DFT results

| formula | space group | method | calculated band gap [eV] |
|---|---|---|---|
| Li3(O2)F | P63/mmc | HSE06 | 4.90 |